1. Cu2NiHfTe8 [P-3m1]: r2SCAN+rVV10 volume per atom 25.1 Å³ per atom
2. rhombohedral Ga6Ge2Ni4Zn [R-3m, no. 166], (10-14)-oriented surface, no spin: r²SCAN γ_surf 1.04 J/m²